DFT results

With B2GP-PLYP-D3(BJ)//ωB97X-D3(BJ), we obtain for gaseous CCl4 (name: carbon tetrachloride) (remark: not checked against measurements) an adiabatic ionization energy (the cation is in loosely held pieces) of 10.64 eV, an adiabatic electron affinity (the anion is much stretched) of 1.11 eV and an anion vertical detachment energy (the anion is much stretched) of 2.84 eV. With B2GP-PLYP-D3(BJ)//ωB97X-D3(BJ), we obtain for gaseous Mo(MeCp)2 (name: bis(methylcyclopentadienyl)molybdenum) (remark: this method's mean absolute error is over its lab check's limit) an adiabatic ionization energy of 5.76 eV.